Simulation summary

initially bare cubic TaN(100), then modified (added Cl: 10.4 per nm²), recoil ejection of Cl from the surface, single trajectory, topmost Cl bonded to 1 surface Ta atom and given 5.141 eV of kinetic energy along the outward normal, 0.77 nm² supercell, T = 0 K | r2SCAN molecular dynamics | kinetic energy of the Cl along the normal (at 9.92 fs): 4.61 eV | kinetic energy of the Cl along the normal (at 21.26 fs): 3.47 eV | kinetic energy of the Cl along the normal (at 34.33 fs): 2.40 eV | kinetic energy of the Cl along the normal (at 49.64 fs): 1.59 eV | kinetic energy of the Cl along the normal (at 66.46 fs): 1.11 eV | kinetic energy of the Cl along the normal (at 88.92 fs): 0.80 eV